Simulation summary

Boltzmann equation in PET-OMat, on a structure that the potential relaxed and DFT didn't run on MnCdO2 (space group I-42d), temperature: 300, grain: 50 finished: mean lattice thermal conductivity in grains of 50 nm at 300 K by the Boltzmann equation in a learned potential = 5.16 W/(m K)
Boltzmann equation in PET-MAD, on a structure that the potential relaxed and DFT didn't run on GaAgSi2As4 (space group I-4), temperature: 300, grain: 50 finished: mean lattice thermal conductivity in grains of 50 nm at 300 K by the Boltzmann equation in a learned potential = 2.91 W/(m K)
Boltzmann equation in PET-OMat, on a structure that the potential relaxed and DFT didn't run on CdMnSnO4 (space group P4122), temperature: 300, grain: 50 finished: mean lattice thermal conductivity in grains of 50 nm at 300 K by the Boltzmann equation in a learned potential = 2.62 W/(m K)
Boltzmann equation in PET-MAD, on a structure that the potential relaxed and DFT didn't run on Ga2HgSiAs4 (space group I-42m), temperature: 300, grain: 50 finished: mean lattice thermal conductivity in grains of 50 nm at 300 K by the Boltzmann equation in a learned potential = 3.34 W/(m K)
Boltzmann equation in PET-MAD, on a structure that the potential relaxed and DFT didn't run on dibismuth triselenide (space group R-3m), temperature: 300, grain: 50 finished: mean lattice thermal conductivity in grains of 50 nm at 300 K by the Boltzmann equation in a learned potential = 1.18 W/(m K)
Boltzmann equation in PET-MAD, on a structure that the potential relaxed and DFT didn't run on IrSbTe (space group P213), temperature: 300, grain: 50 finished: mean lattice thermal conductivity in grains of 50 nm at 300 K by the Boltzmann equation in a learned potential = 6.32 W/(m K)
Boltzmann equation in PET-MAD, on a structure that the potential relaxed and DFT didn't run on YTl3O6 (space group Ia-3), temperature: 300, grain: 50 finished: mean lattice thermal conductivity in grains of 50 nm at 300 K by the Boltzmann equation in a learned potential = 2.12 W/(m K)
Boltzmann equation in PET-OMat, on a structure that the potential relaxed and DFT didn't run on InFe3O6 (space group Ia-3), temperature: 300, grain: 50 finished: mean lattice thermal conductivity in grains of 50 nm at 300 K by the Boltzmann equation in a learned potential = 3.18 W/(m K)
Boltzmann equation in PET-MAD, on a structure that the potential relaxed and DFT didn't run on IrRhAg2O4 (space group P-31m), temperature: 300, grain: 50 finished: mean lattice thermal conductivity in grains of 50 nm at 300 K by the Boltzmann equation in a learned potential = 10.43 W/(m K)
Boltzmann equation in PET-MAD, on a structure that the potential relaxed and DFT didn't run on PtCuO2 (space group Pmmm), temperature: 300, grain: 50 finished: mean lattice thermal conductivity in grains of 50 nm at 300 K by the Boltzmann equation in a learned potential = 15.92 W/(m K)
Boltzmann equation in PET-MAD, on a structure that the potential relaxed and DFT didn't run on OsMg2O6 (space group P42/mnm), temperature: 300, grain: 50 finished: mean lattice thermal conductivity in grains of 50 nm at 300 K by the Boltzmann equation in a learned potential = 5.83 W/(m K)
Boltzmann equation in PET-MAD, on a structure that the potential relaxed and DFT didn't run on Ru4KSb9Te3 (space group R3), temperature: 300, grain: 50 finished: mean lattice thermal conductivity in grains of 50 nm at 300 K by the Boltzmann equation in a learned potential = 2.90 W/(m K)